Calculated properties

the gas-phase protolysis MoOCl4 + CH3SH → MoO(CH3S)Cl3 + HCl was studied in ωB97X-D3(BJ), where its r(Mo–S) for the bond formed in the first product equals 2.28 Å, its Mo–S Mayer bond order in the first product (new bond) equals 1.39, its first product's Hirshfeld charge on molybdenum equals 0.75 e, its distance between the newly bonded H and Cl atoms in the second product equals 1.28 Å and its Mayer bond index for the H-Cl bond formed in the second product equals 0.99.